DFT results

Within MACE-MPA-0 (machine-learned potential), PbRu3O8 (C2/m) (-1% uniaxial strain along [001]) is found to have a strain-induced change in total energy of 0.337 meV per atom and a uniaxial normal stress (compression negative) of -0.897 GPa.
Within PET-MAD-S 1.6 (machine-learned potential), HfTiCN (R3m) (+0.5% axial strain in the [11-20] direction) is found to have a strain-induced change in total energy of 0.275 meV per atom and a uniaxial normal stress (compression negative) of 1.788 GPa.
Within r2SCAN, InAlAsSb (R3m) (-1% uniaxial strain along [0001]) is found to have a strain-induced change in total energy of 0.870 meV per atom and a uniaxial normal stress (compression negative) of -0.982 GPa.
Al2PAs (R3m) (+2.4% biaxial strain in the (0001) plane, other dimensions held) was studied in WC, where its strain-induced change in total energy equals 14.33 meV per atom and its mean in-plane stress σ∥ (positive = tensile) equals 4.238 GPa.